Calculated properties

| compound | space group | system | functional | E_vac − E_CBM [eV] |
|---|---|---|---|---|
| half-Heusler ScNiSb | F-43m | (110) surface, 12.8 Å film | PBEsol | 3.79 |